Relaxed structures from a DFT study of S on Ta's site at the 1/2⟨111⟩ edge dislocation in Ta (Im-3m)

They can include metastable forms and reference structures, such as a clean host or a free molecule. Learned potentials proposed many of the starting structures, and made any amorphous part.

The defect in the dipole's cell (STa413), relaxed in PBEsol with the first 234 atoms held:
414
Lattice="32.7401 0 0 0.522 27.8847 -2.6796 0 0 8.0389" pbc="T T T"
Ta 11.855 17.828 -1.352
Ta 6.124 22.392 -1.351
Ta 9.01 22.459 -1.354
Ta 11.891 22.471 -1.352
Ta 3.021 26.77 -1.357
Ta 6.016 26.922 -1.368
Ta 8.977 27.024 -1.365
Ta 6.289 17.736 -1.341
Ta 9.064 17.816 -1.35
Ta 11.919 27.045 -1.347
Ta 14.866 26.98 -1.337
Ta 6.184 5.792 -0.051
Ta 9.29 5.956 -0.074
Ta 5.526 10.532 -0.064
Ta 8.22 10.731 -0.057
Ta 0.45 1.016 0.001
Ta 18.372 1.148 -0.014
Ta 3.452 1.175 -0.011
Ta 6.456 1.334 -0.024
Ta 15.372 1.312 -0.002
Ta 9.433 1.44 -0.022
Ta 12.394 1.43 0
Ta 24.4 5.441 -0.013
Ta 27.278 5.415 -0.011
Ta 30.16 5.448 -0.01
Ta 0.31 5.53 -0.017
Ta 21.514 5.519 -0.007
Ta 3.221 5.647 -0.031
Ta 18.609 5.633 0.006
Ta 15.654 5.775 0.022
Ta 32.836 10.195 -0.029
Ta 2.827 10.346 -0.049
Ta 16.301 10.52 0.037
Ta 13.612 10.721 0.035
Ta 10.917 10.816 -0.008
Ta 5.425 15.317 -0.012
Ta 8.166 15.443 -0.017
Ta 13.68 15.44 -0.005
Ta 10.923 15.487 -0.01
Ta 5.278 20.05 0.007
Ta 8.097 20.133 -0.005
Ta 13.757 20.134 -0.019
Ta 10.927 20.164 -0.012
Ta 5.075 24.625 -0.025
Ta 8.014 24.724 -0.022
Ta 13.852 24.733 -0.004
Ta 10.933 24.766 -0.014
Ta 12.561 5.95 0.053
Ta 7.46 8.271 1.176
Ta 10.058 8.4 1.231
Ta 26.304 3.124 1.326
Ta 29.222 3.143 1.336
Ta 23.382 3.18 1.318
Ta 32.152 3.226 1.341
Ta 20.44 3.291 1.316
Ta 2.375 3.358 1.334
Ta 17.459 3.445 1.331
Ta 5.379 3.523 1.317
Ta 14.437 3.62 1.349
Ta 8.407 3.675 1.308
Ta 11.422 3.705 1.332
Ta 26.337 7.727 1.329
Ta 29.168 7.74 1.324
Ta 23.509 7.775 1.338
Ta 31.992 7.807 1.313
Ta 2.052 7.918 1.29
Ta 4.8 8.064 1.252
Ta 4.556 12.866 1.307
Ta 7.261 13.045 1.297
Ta 10 13.134 1.318
Ta 7.211 17.77 1.335
Ta 9.994 17.827 1.328
Ta 12.784 17.816 1.326
Ta 4.193 22.325 1.336
Ta 7.087 22.419 1.327
Ta 9.971 22.469 1.326
Ta 12.85 22.462 1.329
Ta 4.022 26.824 1.318
Ta 15.854 26.941 1.343
Ta 7.006 26.964 1.311
Ta 9.959 27.041 1.319
Ta 12.899 27.032 1.338
Ta 20.7 7.869 1.353
Ta 17.931 8 1.388
Ta 15.235 8.176 1.435
Ta 15.479 12.982 1.357
Ta 12.756 13.113 1.352
Ta 4.455 17.65 1.35
Ta 12.629 8.385 1.503
Ta 4.202 5.692 2.644
Ta 7.202 5.856 2.614
Ta 10.363 5.958 2.646
Ta 1.011 10.242 2.645
Ta 3.728 10.404 2.624
Ta 6.424 10.602 2.617
Ta 9.121 10.777 2.63
Ta 31.204 0.927 2.684
Ta 1.449 1.067 2.677
Ta 4.454 1.229 2.664
Ta 16.371 1.258 2.674
Ta 7.45 1.376 2.654
Ta 13.385 1.398 2.68
Ta 10.42 1.453 2.664
Ta 25.359 5.426 2.667
Ta 28.238 5.42 2.67
Ta 22.477 5.488 2.669
Ta 31.122 5.47 2.668
Ta 1.277 5.566 2.659
Ta 19.581 5.592 2.681
Ta 16.645 5.724 2.694
Ta 13.601 5.907 2.734
Ta 17.199 10.456 2.713
Ta 14.51 10.66 2.716
Ta 11.815 10.803 2.696
Ta 3.613 15.205 2.676
Ta 6.336 15.366 2.664
Ta 14.595 15.405 2.675
Ta 9.084 15.467 2.664
Ta 11.843 15.481 2.672
Ta 6.216 20.083 2.682
Ta 9.04 20.15 2.671
Ta 11.871 20.161 2.666
Ta 3.096 24.533 2.661
Ta 6.058 24.664 2.655
Ta 8.988 24.746 2.66
Ta 14.828 24.707 2.678
Ta 11.906 24.763 2.67
Ta 8.321 8.349 3.827
Ta 5.696 8.124 3.917
Ta 27.276 3.122 4.009
Ta 21.424 3.248 3.995
Ta 24.357 3.154 4
Ta 30.196 3.165 4.017
Ta 0.395 3.265 4.02
Ta 3.371 3.411 4.008
Ta 18.457 3.39 4.005
Ta 6.389 3.582 3.99
Ta 15.448 3.561 4.022
Ta 9.412 3.696 3.997
Ta 12.428 3.689 4.02
Ta 27.281 7.724 4.008
Ta 0.189 7.84 3.988
Ta 21.633 7.833 4.026
Ta 24.45 7.754 4.015
Ta 30.111 7.757 4.001
Ta 2.975 7.963 3.957
Ta 10.906 8.393 4.021
Ta 2.755 12.745 3.994
Ta 5.456 12.93 3.983
Ta 8.17 13.087 3.979
Ta 10.92 13.139 4.009
Ta 13.668 13.081 4.038
Ta 5.37 17.695 4.024
Ta 8.136 17.797 4.011
Ta 10.925 17.831 4.008
Ta 13.711 17.797 4.004
Ta 5.159 22.36 4.012
Ta 8.049 22.442 4.005
Ta 13.809 22.446 4.009
Ta 10.931 22.473 4.006
Ta 2.019 26.716 4.007
Ta 5.021 26.875 3.994
Ta 16.845 26.896 4.022
Ta 7.993 26.998 3.992
Ta 10.939 27.048 4.005
Ta 13.882 27.01 4.021
Ta 18.849 7.953 4.055
Ta 16.126 8.109 4.093
Ta 13.497 8.335 4.184
Ta 17.372 1.202 5.349
Ta 5.456 1.284 5.339
Ta 8.444 1.413 5.335
Ta 26.318 5.417 5.347
Ta 29.198 5.43 5.35
Ta 23.439 5.462 5.347
Ta 32.085 5.498 5.346
Ta 2.246 5.605 5.333
Ta 5.189 5.74 5.317
Ta 8.249 5.922 5.276
Ta 1.921 10.292 5.318
Ta 4.627 10.466 5.299
Ta 7.32 10.672 5.3
Ta 10.018 10.806 5.327
Ta 7.25 15.409 5.342
Ta 10.004 15.482 5.346
Ta 12.814 20.15 5.343
Ta 9.983 20.16 5.349
Ta 4.088 24.581 5.337
Ta 7.038 24.697 5.336
Ta 9.961 24.76 5.342
Ta 32.195 0.968 5.363
Ta 2.45 1.121 5.352
Ta 11.407 1.449 5.353
Ta 14.378 1.357 5.36
Ta 20.549 5.554 5.356
Ta 17.63 5.677 5.368
Ta 14.644 5.837 5.394
Ta 11.507 5.959 5.377
Ta 18.097 10.394 5.388
Ta 15.404 10.589 5.397
Ta 12.712 10.77 5.39
Ta 4.518 15.263 5.351
Ta 12.762 15.465 5.354
Ta 4.345 20.013 5.374
Ta 7.156 20.11 5.358
Ta 12.879 24.753 5.352
Ta 9.189 8.391 6.52
Ta 3.892 8.011 6.624
Ta 6.586 8.191 6.572
Ta 25.331 3.135 6.682
Ta 28.249 3.129 6.692
Ta 22.405 3.211 6.675
Ta 31.172 3.193 6.699
Ta 1.382 3.31 6.697
Ta 19.451 3.338 6.679
Ta 4.373 3.466 6.682
Ta 16.456 3.501 6.696
Ta 7.401 3.637 6.664
Ta 10.419 3.708 6.684
Ta 13.432 3.663 6.708
Ta 25.393 7.737 6.691
Ta 28.225 7.728 6.686
Ta 22.569 7.802 6.701
Ta 31.052 7.78 6.677
Ta 1.123 7.877 6.66
Ta 19.771 7.909 6.722
Ta 3.656 12.804 6.67
Ta 6.357 12.991 6.659
Ta 14.575 13.037 6.719
Ta 9.083 13.117 6.666
Ta 11.839 13.132 6.7
Ta 17.023 8.051 6.76
Ta 14.357 8.252 6.83
Ta 11.758 8.401 6.805
Ta 22.799 17.281 -1.406
Ta 20.113 17.489 -1.386
Ta 17.4 17.652 -1.375
Ta 14.641 17.772 -1.359
Ta 26.725 21.935 -1.418
Ta 23.575 22.042 -1.438
Ta 20.593 22.203 -1.378
Ta 17.672 22.326 -1.361
Ta 14.776 22.422 -1.351
Ta 26.805 26.435 -1.374
Ta 23.836 26.521 -1.385
Ta 20.841 26.675 -1.365
Ta 25.481 17.111 -1.333
Ta 28.167 17.095 -1.26
Ta 30.867 17.234 -1.286
Ta 0.824 17.432 -1.298
Ta 3.539 17.601 -1.324
Ta 29.969 21.963 -1.295
Ta 33.023 22.15 -1.331
Ta 3.224 22.282 -1.341
Ta 29.77 26.476 -1.348
Ta 32.758 26.61 -1.349
Ta 17.843 26.84 -1.345
Ta 24.689 19.531 -0.182
Ta 22.09 19.763 -0.075
Ta 25.786 24.205 -0.05
Ta 27.271 0.837 -0.014
Ta 24.329 0.874 -0.029
Ta 30.217 0.89 0
Ta 21.366 0.986 -0.03
Ta 24.498 10.089 -0.001
Ta 27.285 10.059 -0.003
Ta 30.072 10.097 -0.009
Ta 21.73 10.189 0.005
Ta 18.998 10.337 0.022
Ta 24.546 14.8 -0.015
Ta 27.28 14.758 0.036
Ta 30.023 14.82 0.045
Ta 21.819 14.954 -0.031
Ta 32.739 14.975 0.022
Ta 19.124 15.144 -0.023
Ta 2.705 15.151 0.002
Ta 16.419 15.315 -0.01
Ta 27.276 19.52 0
Ta 2.483 19.924 0.032
Ta 19.377 19.929 -0.041
Ta 16.584 20.052 -0.028
Ta 28.809 24.189 -0.02
Ta 22.764 24.322 -0.046
Ta 31.833 24.318 -0.007
Ta 2.102 24.481 -0.017
Ta 19.755 24.494 -0.016
Ta 16.788 24.635 -0.001
Ta 32.489 19.776 0.069
Ta 29.85 19.554 0.181
Ta 24.565 22.051 1.185
Ta 26.362 12.41 1.347
Ta 23.608 12.478 1.331
Ta 31.868 12.535 1.34
Ta 20.879 12.621 1.336
Ta 1.85 12.692 1.321
Ta 18.176 12.798 1.347
Ta 23.653 17.173 1.268
Ta 21.011 17.43 1.295
Ta 18.307 17.601 1.304
Ta 15.558 17.737 1.318
Ta 28 21.942 1.339
Ta 21.57 22.146 1.296
Ta 1.274 22.195 1.347
Ta 18.642 22.286 1.317
Ta 15.736 22.396 1.327
Ta 27.789 26.43 1.324
Ta 24.828 26.485 1.298
Ta 30.761 26.515 1.335
Ta 21.838 26.626 1.312
Ta 1.02 26.663 1.33
Ta 18.838 26.789 1.331
Ta 29.123 12.429 1.352
Ta 26.315 17.155 1.403
Ta 29.022 17.151 1.416
Ta 31.745 17.314 1.393
Ta 1.721 17.496 1.374
Ta 31.047 22.044 1.364
S 25.709 20.041 2.066
Ta 22.358 0.943 2.646
Ta 23.243 19.673 2.561
Ta 20.361 19.877 2.61
Ta 17.538 20.015 2.644
Ta 23.777 24.274 2.63
Ta 28.251 0.845 2.674
Ta 25.312 0.853 2.656
Ta 19.372 1.092 2.659
Ta 25.425 10.071 2.677
Ta 28.214 10.064 2.677
Ta 30.996 10.125 2.666
Ta 22.651 10.15 2.682
Ta 19.905 10.284 2.696
Ta 25.46 14.78 2.674
Ta 28.2 14.754 2.703
Ta 22.733 14.891 2.658
Ta 30.933 14.864 2.714
Ta 0.901 15.037 2.692
Ta 20.033 15.09 2.655
Ta 17.326 15.264 2.667
Ta 0.622 19.832 2.735
Ta 3.402 19.971 2.703
Ta 14.708 20.112 2.658
Ta 26.79 24.157 2.653
Ta 29.809 24.207 2.676
Ta 20.76 24.43 2.654
Ta 32.836 24.369 2.671
Ta 17.777 24.588 2.677
Ta 27.934 19.468 2.838
Ta 30.647 19.648 2.808
Ta 25.705 21.863 3.871
Ta 22.599 22.074 3.931
Ta 24.529 12.45 4.013
Ta 27.288 12.399 4.03
Ta 30.044 12.453 4.028
Ta 21.789 12.569 4.009
Ta 32.781 12.582 4.012
Ta 19.08 12.742 4.022
Ta 16.38 12.923 4.031
Ta 24.637 17.19 3.988
Ta 21.947 17.376 3.952
Ta 2.633 17.549 4.042
Ta 19.23 17.555 3.971
Ta 16.486 17.7 3.988
Ta 32.031 22.096 4.039
Ta 2.253 22.238 4.024
Ta 19.622 22.233 3.981
Ta 16.703 22.36 4.001
Ta 25.814 26.444 3.98
Ta 28.772 26.441 4.012
Ta 22.841 26.569 3.985
Ta 31.751 26.552 4.014
Ta 19.84 26.731 4.005
Ta 27.319 17.026 4.095
Ta 29.98 17.187 4.068
Ta 32.666 17.369 4.062
Ta 28.917 21.9 4.055
Ta 23.81 19.617 5.228
Ta 26.291 0.839 5.34
Ta 23.345 0.904 5.327
Ta 20.37 1.036 5.333
Ta 31.918 10.159 5.339
Ta 23.631 14.845 5.333
Ta 20.928 15.025 5.327
Ta 18.228 15.206 5.339
Ta 26.383 19.444 5.286
Ta 21.192 19.826 5.264
Ta 18.45 19.974 5.31
Ta 15.645 20.084 5.332
Ta 24.793 24.197 5.296
Ta 27.786 24.162 5.329
Ta 1.103 24.424 5.347
Ta 21.769 24.37 5.317
Ta 18.767 24.538 5.348
Ta 29.232 0.865 5.357
Ta 23.57 10.117 5.359
Ta 26.353 10.058 5.356
Ta 29.144 10.075 5.355
Ta 20.815 10.233 5.37
Ta 26.356 14.744 5.384
Ta 29.121 14.781 5.404
Ta 31.842 14.911 5.389
Ta 1.803 15.093 5.366
Ta 15.51 15.364 5.351
Ta 31.587 19.707 5.447
Ta 1.558 19.879 5.4
Ta 30.812 24.248 5.359
Ta 15.808 24.672 5.357
Ta 28.97 19.486 5.518
Ta 25.445 12.421 6.7
Ta 28.206 12.408 6.713
Ta 22.698 12.517 6.686
Ta 30.954 12.492 6.704
Ta 0.946 12.634 6.688
Ta 19.982 12.682 6.699
Ta 17.279 12.859 6.707

The defect in the dipole's cell (STa413), relaxed in PBEsol with the first 229 atoms held:
414
Lattice="32.7401 0 0 0.522 27.8847 -2.6796 0 0 8.0389" pbc="T T T"
Ta 17.391 17.65 -1.373
Ta 11.855 17.828 -1.352
Ta 14.636 17.769 -1.359
Ta 14.77 22.425 -1.352
Ta 9.01 22.459 -1.354
Ta 11.891 22.471 -1.352
Ta 8.977 27.024 -1.365
Ta 6.289 17.736 -1.341
Ta 9.064 17.816 -1.35
Ta 17.841 26.846 -1.341
Ta 11.919 27.045 -1.347
Ta 14.866 26.98 -1.337
Ta 6.184 5.792 -0.051
Ta 9.29 5.956 -0.074
Ta 5.526 10.532 -0.064
Ta 8.22 10.731 -0.057
Ta 18.372 1.148 -0.014
Ta 6.456 1.334 -0.024
Ta 15.372 1.312 -0.002
Ta 9.433 1.44 -0.022
Ta 12.394 1.43 0
Ta 24.4 5.441 -0.013
Ta 0.31 5.53 -0.017
Ta 21.514 5.519 -0.007
Ta 3.221 5.647 -0.031
Ta 18.609 5.633 0.006
Ta 15.654 5.775 0.022
Ta 24.496 10.09 -0.008
Ta 27.282 10.057 -0.012
Ta 30.071 10.093 -0.016
Ta 21.73 10.191 0.004
Ta 32.836 10.195 -0.029
Ta 2.827 10.346 -0.049
Ta 18.999 10.337 0.022
Ta 16.301 10.52 0.037
Ta 13.612 10.721 0.035
Ta 10.917 10.816 -0.008
Ta 19.126 15.146 -0.025
Ta 5.425 15.317 -0.012
Ta 16.416 15.313 -0.011
Ta 8.166 15.443 -0.017
Ta 13.68 15.44 -0.005
Ta 10.923 15.487 -0.01
Ta 8.097 20.133 -0.005
Ta 13.757 20.134 -0.019
Ta 16.574 20.053 -0.031
Ta 10.927 20.164 -0.012
Ta 16.786 24.638 0.001
Ta 8.014 24.724 -0.022
Ta 13.852 24.733 -0.004
Ta 10.933 24.766 -0.014
Ta 12.561 5.95 0.053
Ta 7.46 8.271 1.176
Ta 10.058 8.4 1.231
Ta 20.44 3.291 1.316
Ta 2.375 3.358 1.334
Ta 17.459 3.445 1.331
Ta 5.379 3.523 1.317
Ta 14.437 3.62 1.349
Ta 8.407 3.675 1.308
Ta 11.422 3.705 1.332
Ta 26.337 7.727 1.329
Ta 29.168 7.74 1.324
Ta 23.509 7.775 1.338
Ta 31.992 7.807 1.313
Ta 2.052 7.918 1.29
Ta 4.8 8.064 1.252
Ta 20.884 12.626 1.33
Ta 1.853 12.686 1.319
Ta 18.179 12.797 1.345
Ta 4.556 12.866 1.307
Ta 7.261 13.045 1.297
Ta 10 13.134 1.318
Ta 15.557 17.735 1.316
Ta 7.211 17.77 1.335
Ta 9.994 17.827 1.328
Ta 12.784 17.816 1.326
Ta 15.732 22.398 1.326
Ta 9.971 22.469 1.326
Ta 12.85 22.462 1.329
Ta 15.854 26.941 1.343
Ta 7.006 26.964 1.311
Ta 9.959 27.041 1.319
Ta 12.899 27.032 1.338
Ta 20.7 7.869 1.353
Ta 17.931 8 1.388
Ta 15.235 8.176 1.435
Ta 15.479 12.982 1.357
Ta 12.756 13.113 1.352
Ta 12.629 8.385 1.503
Ta 4.202 5.692 2.644
Ta 7.202 5.856 2.614
Ta 10.363 5.958 2.646
Ta 1.011 10.242 2.645
Ta 3.728 10.404 2.624
Ta 6.424 10.602 2.617
Ta 9.121 10.777 2.63
Ta 4.454 1.229 2.664
Ta 16.371 1.258 2.674
Ta 7.45 1.376 2.654
Ta 13.385 1.398 2.68
Ta 10.42 1.453 2.664
Ta 22.477 5.488 2.669
Ta 31.122 5.47 2.668
Ta 1.277 5.566 2.659
Ta 19.581 5.592 2.681
Ta 16.645 5.724 2.694
Ta 13.601 5.907 2.734
Ta 25.423 10.071 2.669
Ta 28.213 10.061 2.667
Ta 30.996 10.12 2.661
Ta 22.649 10.151 2.679
Ta 19.905 10.285 2.695
Ta 17.199 10.456 2.713
Ta 14.51 10.66 2.716
Ta 11.815 10.803 2.696
Ta 17.322 15.259 2.665
Ta 6.336 15.366 2.664
Ta 14.595 15.405 2.675
Ta 9.084 15.467 2.664
Ta 11.843 15.481 2.672
Ta 9.04 20.15 2.671
Ta 14.699 20.112 2.657
Ta 11.871 20.161 2.666
Ta 8.988 24.746 2.66
Ta 14.828 24.707 2.678
Ta 11.906 24.763 2.67
Ta 8.321 8.349 3.827
Ta 5.696 8.124 3.917
Ta 3.371 3.411 4.008
Ta 18.457 3.39 4.005
Ta 6.389 3.582 3.99
Ta 15.448 3.561 4.022
Ta 9.412 3.696 3.997
Ta 12.428 3.689 4.02
Ta 27.281 7.724 4.008
Ta 0.189 7.84 3.988
Ta 21.633 7.833 4.026
Ta 24.45 7.754 4.015
Ta 30.111 7.757 4.001
Ta 2.975 7.963 3.957
Ta 10.906 8.393 4.021
Ta 21.789 12.573 4.006
Ta 2.755 12.745 3.994
Ta 19.079 12.739 4.021
Ta 5.456 12.93 3.983
Ta 16.379 12.921 4.033
Ta 8.17 13.087 3.979
Ta 10.92 13.139 4.009
Ta 13.668 13.081 4.038
Ta 16.476 17.695 3.991
Ta 8.136 17.797 4.011
Ta 10.925 17.831 4.008
Ta 13.711 17.797 4.004
Ta 8.049 22.442 4.005
Ta 13.809 22.446 4.009
Ta 16.695 22.367 4.003
Ta 10.931 22.473 4.006
Ta 16.845 26.896 4.022
Ta 7.993 26.998 3.992
Ta 10.939 27.048 4.005
Ta 13.882 27.01 4.021
Ta 18.849 7.953 4.055
Ta 16.126 8.109 4.093
Ta 13.497 8.335 4.184
Ta 17.372 1.202 5.349
Ta 5.456 1.284 5.339
Ta 8.444 1.413 5.335
Ta 23.439 5.462 5.347
Ta 32.085 5.498 5.346
Ta 2.246 5.605 5.333
Ta 5.189 5.74 5.317
Ta 8.249 5.922 5.276
Ta 26.352 10.06 5.348
Ta 29.143 10.073 5.346
Ta 31.918 10.155 5.336
Ta 1.921 10.292 5.318
Ta 4.627 10.466 5.299
Ta 7.32 10.672 5.3
Ta 10.018 10.806 5.327
Ta 18.225 15.203 5.339
Ta 7.25 15.409 5.342
Ta 10.004 15.482 5.346
Ta 12.814 20.15 5.343
Ta 15.638 20.085 5.333
Ta 9.983 20.16 5.349
Ta 7.038 24.697 5.336
Ta 9.961 24.76 5.342
Ta 11.407 1.449 5.353
Ta 14.378 1.357 5.36
Ta 20.549 5.554 5.356
Ta 17.63 5.677 5.368
Ta 14.644 5.837 5.394
Ta 11.507 5.959 5.377
Ta 23.571 10.117 5.355
Ta 20.815 10.236 5.369
Ta 18.097 10.394 5.388
Ta 15.404 10.589 5.397
Ta 12.712 10.77 5.39
Ta 15.508 15.362 5.352
Ta 12.762 15.465 5.354
Ta 7.156 20.11 5.358
Ta 15.805 24.675 5.359
Ta 12.879 24.753 5.352
Ta 9.189 8.391 6.52
Ta 3.892 8.011 6.624
Ta 6.586 8.191 6.572
Ta 19.451 3.338 6.679
Ta 4.373 3.466 6.682
Ta 16.456 3.501 6.696
Ta 7.401 3.637 6.664
Ta 10.419 3.708 6.684
Ta 13.432 3.663 6.708
Ta 25.393 7.737 6.691
Ta 28.225 7.728 6.686
Ta 22.569 7.802 6.701
Ta 31.052 7.78 6.677
Ta 1.123 7.877 6.66
Ta 19.771 7.909 6.722
Ta 19.98 12.682 6.695
Ta 3.656 12.804 6.67
Ta 17.279 12.858 6.708
Ta 6.357 12.991 6.659
Ta 14.575 13.037 6.719
Ta 9.083 13.117 6.666
Ta 11.839 13.132 6.7
Ta 17.023 8.051 6.76
Ta 14.357 8.252 6.83
Ta 11.758 8.401 6.805
Ta 25.507 17.145 -1.414
Ta 28.188 17.141 -1.354
Ta 22.816 17.304 -1.401
Ta 20.116 17.488 -1.39
Ta 26.457 21.957 -1.412
Ta 23.467 22.059 -1.383
Ta 20.542 22.209 -1.366
Ta 17.65 22.329 -1.359
Ta 26.805 26.412 -1.36
Ta 23.819 26.533 -1.363
Ta 20.827 26.696 -1.35
Ta 3.023 26.772 -1.351
Ta 6.018 26.923 -1.366
Ta 30.889 17.194 -1.323
Ta 0.849 17.405 -1.31
Ta 3.552 17.591 -1.323
Ta 30.057 21.929 -1.286
Ta 33.066 22.138 -1.308
Ta 3.239 22.283 -1.334
Ta 6.127 22.393 -1.347
Ta 29.756 26.454 -1.332
Ta 32.747 26.595 -1.332
Ta 24.747 19.571 -0.172
Ta 27.354 19.604 -0.106
Ta 22.09 19.774 -0.08
Ta 19.359 19.922 -0.051
Ta 27.263 0.819 -0.008
Ta 24.333 0.867 -0.031
Ta 30.205 0.883 0.011
Ta 0.442 1.012 0.005
Ta 21.371 0.99 -0.026
Ta 3.45 1.176 -0.01
Ta 27.278 5.41 -0.01
Ta 30.157 5.443 -0.008
Ta 24.549 14.814 -0.048
Ta 27.285 14.781 -0.027
Ta 30.024 14.809 0.006
Ta 32.746 14.942 0.008
Ta 21.837 14.97 -0.037
Ta 2.712 15.14 -0.002
Ta 2.509 19.917 0.036
Ta 5.287 20.048 0.009
Ta 28.784 24.125 0.008
Ta 25.697 24.213 -0.029
Ta 22.708 24.336 -0.01
Ta 31.828 24.279 0.018
Ta 2.108 24.477 -0.005
Ta 19.732 24.506 -0.005
Ta 5.08 24.628 -0.02
Ta 29.949 19.467 0.119
Ta 32.543 19.743 0.068
Ta 26.303 3.113 1.328
Ta 29.216 3.131 1.338
Ta 23.387 3.178 1.317
Ta 32.148 3.223 1.342
Ta 26.364 12.419 1.318
Ta 29.115 12.432 1.327
Ta 23.614 12.486 1.319
Ta 31.863 12.519 1.329
Ta 26.41 17.147 1.265
Ta 23.714 17.234 1.282
Ta 21.014 17.427 1.282
Ta 18.305 17.595 1.304
Ta 24.469 21.976 1.276
Ta 21.51 22.156 1.308
Ta 4.203 22.324 1.341
Ta 18.611 22.289 1.318
Ta 7.089 22.42 1.329
Ta 27.786 26.357 1.337
Ta 24.824 26.469 1.327
Ta 30.76 26.504 1.339
Ta 21.83 26.634 1.326
Ta 1.015 26.659 1.336
Ta 4.02 26.826 1.321
Ta 18.832 26.799 1.337
Ta 29.081 17.166 1.361
Ta 31.787 17.253 1.362
Ta 1.748 17.471 1.37
Ta 4.459 17.643 1.35
Ta 31.041 21.984 1.402
Ta 1.298 22.188 1.357
S 28.465 22.307 1.714
Ta 25.571 19.486 2.491
Ta 25.459 14.797 2.633
Ta 22.738 14.906 2.639
Ta 20.032 15.087 2.649
Ta 22.972 19.715 2.586
Ta 28.164 19.768 2.608
Ta 20.273 19.874 2.619
Ta 17.504 20.009 2.646
Ta 26.811 24.063 2.648
Ta 25.312 0.834 2.658
Ta 28.245 0.818 2.682
Ta 22.357 0.947 2.652
Ta 31.199 0.917 2.688
Ta 1.445 1.065 2.679
Ta 19.369 1.1 2.662
Ta 25.36 5.422 2.668
Ta 28.239 5.413 2.669
Ta 28.196 14.787 2.663
Ta 30.932 14.841 2.691
Ta 0.905 15.013 2.684
Ta 3.614 15.199 2.675
Ta 0.686 19.81 2.731
Ta 3.423 19.962 2.708
Ta 6.22 20.082 2.683
Ta 23.749 24.254 2.659
Ta 29.898 24.26 2.731
Ta 32.855 24.364 2.688
Ta 3.098 24.536 2.669
Ta 20.721 24.45 2.67
Ta 17.76 24.598 2.679
Ta 6.06 24.666 2.657
Ta 30.772 19.561 2.823
Ta 24.363 3.143 3.999
Ta 27.275 3.106 4.009
Ta 21.429 3.246 3.995
Ta 30.189 3.154 4.02
Ta 0.39 3.262 4.021
Ta 27.282 12.416 4
Ta 24.529 12.453 3.996
Ta 30.033 12.451 4.009
Ta 32.776 12.568 4.005
Ta 24.609 17.18 3.958
Ta 27.308 17.154 3.957
Ta 29.987 17.157 4.041
Ta 32.68 17.34 4.047
Ta 21.914 17.366 3.961
Ta 2.647 17.531 4.045
Ta 19.213 17.542 3.977
Ta 5.374 17.692 4.023
Ta 25.476 21.927 3.995
Ta 22.481 22.112 3.981
Ta 2.265 22.239 4.029
Ta 19.575 22.247 3.994
Ta 5.165 22.36 4.015
Ta 25.82 26.426 3.987
Ta 28.766 26.431 4.032
Ta 22.838 26.571 3.996
Ta 31.751 26.552 4.033
Ta 2.022 26.721 4.013
Ta 19.831 26.743 4.013
Ta 5.021 26.877 3.996
Ta 29.08 22.001 4.127
Ta 32.081 22.076 4.057
Ta 26.486 19.514 5.179
Ta 23.869 19.654 5.234
Ta 26.294 0.812 5.341
Ta 23.352 0.895 5.329
Ta 20.372 1.042 5.338
Ta 26.32 5.41 5.348
Ta 26.371 14.781 5.321
Ta 23.642 14.856 5.313
Ta 20.934 15.029 5.326
Ta 21.184 19.829 5.291
Ta 18.434 19.968 5.318
Ta 24.734 24.223 5.333
Ta 21.714 24.4 5.346
Ta 4.094 24.583 5.344
Ta 29.226 0.847 5.365
Ta 32.189 0.965 5.368
Ta 2.449 1.124 5.355
Ta 29.198 5.425 5.35
Ta 29.11 14.795 5.353
Ta 31.841 14.885 5.373
Ta 1.808 15.079 5.359
Ta 4.52 15.257 5.351
Ta 1.593 19.867 5.403
Ta 4.353 20.008 5.377
Ta 27.764 24.15 5.375
Ta 30.827 24.24 5.399
Ta 1.111 24.423 5.362
Ta 18.743 24.552 5.355
Ta 29.041 19.523 5.45
Ta 31.646 19.683 5.463
Ta 25.333 3.125 6.683
Ta 28.244 3.117 6.692
Ta 22.409 3.21 6.675
Ta 31.167 3.189 6.701
Ta 1.379 3.31 6.698
Ta 25.445 12.43 6.675
Ta 28.198 12.419 6.682
Ta 22.701 12.527 6.681
Ta 30.949 12.478 6.691
Ta 0.944 12.624 6.681
